trigonal Pd2Te4Se3 (P31m), wavelength: 633, thickness: 10
functional: r2SCAN meta-GGA
mean absorption of a small sphere in water from 400 to 700 nm: 11.6 μm² per μm³
mean absorption of a small sphere in water from 700 to 1350 nm: 2.7 μm² per μm³
mean ε2 of the transitions between bands from 800 to 2500 nm: 56.7

tetragonal Th2HfGe2 (thorium hafnium germanide) (P4/mbm)
functional: r2SCAN meta-GGA
formation energy: -0.68 eV/atom

hexagonal TiO (titanium oxide) (P-62m)
functional: DFT (PBEsol)
phonon-limited resistivity at 300 K: 23.7 μΩ cm
measured: TiO (NaCl type, Fm-3m): resistivity 300 μΩ cm (300 K)

trigonal NaVMoO6 (sodium vanadium molybdenum oxide) (P3)
functional: HSE06 hybrid DFT
theoretical least direct gap: 4.38 eV

cubic ordered KBr0.75Cl0.25 (Pm-3m)
functional: r2SCAN+rVV10
volume: 33.9 Å³/atom

trigonal K3Nb3O6(BO3)2 (P31m)
functional: r2SCAN meta-GGA
formation energy: -2.75 eV/atom

rhombohedral Na2Hf(OH)6 (R-3)
functional: r2SCAN+rVV10
depth of the polar well: 0.0 meV per atom
barrier to reversing the polarisation: 0.0 meV per atom

orthorhombic Li4Ba3Ge4 (lithium barium germanide) (Immm)
functional: a learned potential, which relaxed it where DFT didn't
volume, as a learned potential alone relaxes it: 25.41 Å³ per atom
formation energy, as a learned potential alone relaxes it: -0.443 eV per atom
energy above rivals, as a learned potential alone relaxes it: 88 meV per atom